Calculated properties

According to r²SCAN+U, trigonal potassium plutonium titanium oxide KPuTiO₆ (space group P3̄1c, No. 163) has a local magnetic moment on Pu of 1.24 Bohr magnetons and a local magnetic moment on O of -0.08 Bohr magnetons.
According to r2SCAN, Y8RuZn2 (space group C2/m) has a second-order elastic constant C46 of 4.7 GPa.
At the r2SCAN level, rhombohedral intermetallic Ca₂RhAg₃ (space group R3̄m, No. 166) shows an average volume per atom of 20.4 Å3/atom.
According to r2SCAN, tetragonal intermetallic V₂MoCr (space group P4/mmm, No. 123) has a DOS(E_F) of 0.73 per eV per atom.
At the r2SCAN level, Hf2Ru5AlB2 (space group P4/mbm) shows an imaginary part of the dielectric constant due to interband transitions at 3 eV of 20 and an imaginary part of the dielectric constant due to interband transitions at 5 eV of 11.
According to r²SCAN+rVV10, orthorhombic barium bismuth copper sulfide BaBi₂CuS₄ (space group Cmcm, No. 63) has a small-sphere absorption in water over the 400–700 nm range of 7.7 μm²/μm³ and a small-sphere absorption in water over the 700–1350 nm range of 3.7 μm²/μm³.
According to r²SCAN+U, orthorhombic bismuth chromite (BiCrO₃) (space group Pnma, No. 62) has an effective mass of electrons of 0.67 m_0.
According to r²SCAN+U, Cr(BF4)F (space group C2/c) has a m*_DOS (electrons) of 3.8 m_0, an effective density of states in the conduction band at 300 K of 1.9e+20 cm^-3, an energy offset of the next same-spin conduction band of 0.43 eV, an energy of the opposite-spin conduction band minimum above the CBM of 1.61 eV, an effective mass of holes of 23 m_0 and an effective hole mass for density of states calculations of 12 m_0.